Formula  Symmetry  Case  Functional  Calculated gap between the highest occupied and lowest unoccupied levels [eV]
In5AlN5As  P3m1, #156  -  HISS  0.000
copper selenophosphate  I-42m, #121  substitutional Si impurity at the P site (Si_P), on 1 of 4 sublattice sites  r²SCAN+D3(BJ)-ATM  0.000
Zr2TiSiO8  Cmm2  neutral Ti vacancy, 48-atom cell  r²SCAN+D3(BJ)  0.232
Mo2SSe2Te  P-6m2, #187  substitutional P impurity at the S site (P_S), dopant: P, 12.5%  mTASK  0.000